Computed values

HfGe3Si2N8 (C2/m) by r2SCAN → lattice constant a 10.03 Å, lattice constant b 5.812 Å, lattice constant c 5.843 Å